DFT results

tetragonal BaSrBr$_{2}$F$_{2}$ (space group #99); r²SCAN; V/N: 23.7 Å³/atom
rhombohedral NaHg$_{3}$O$_{3}$I (space group #148); HSE; theoretical smallest direct band-gap energy E$_{g}$,dir: 2.57 eV
monoclinic barium molybdenum sulfide (Ba$_{4}$Mo$_{9}$S$_{22}$) (space group #8); r²SCAN+rVV10; compression modulus: 52 GPa
orthorhombic terbium manganese tungsten oxide (TbMnWO$_{6}$) (space group #33); r²SCAN+U (remark: 4f moments left out); magnetic moment: 0.44 μB/atom